TaRu2 intermetallic (space group Pnma), (001) face
functional: r²SCAN+rVV10
specific surface energy: 3.2 J/m2